Simulation summary

r2SCAN on r2SCAN+rVV10 geometries gives a C atom (bonded to 2 H, N and C) of intact adsorbed HNEtMe on hydroxylated monoclinic HfO2(-111), with 2.3 terminal OH and 2.3 bridging OH per nm² (coverage 0.76 per nm²) a net Bader charge of the carbon atom in the ground state of 0.41 e, a C Bader charge (core-hole state, incl. hole charge) of -0.74 e and an increase in the adsorbate's Bader electron population with the core hole (an overestimate of the charge transfer) of 0.12.

r2SCAN on r2SCAN+rVV10 geometries gives a C atom (bonded to 2 H, N and C; one of 8 alike) of intact adsorbed Hf(NEt2)4 on non-crystalline Al2O3 carrying 7.2 OH per nm² of surface (0.45 nm⁻² coverage) (remark: one small patch, and a learned potential made the glass; the surface is metastable, as it has a lower form; at best metastable, as a reacted form is lower) a net Bader charge of the carbon atom in the ground state of 0.54 e, a C Bader charge (core-hole state, incl. hole charge) of -0.72 e, an increase in the adsorbate's Bader electron population with the core hole (an overestimate of the charge transfer) of 0.07 and a range of initial-state C 1s core-level shifts among like atoms (max − min) of 0.51 eV.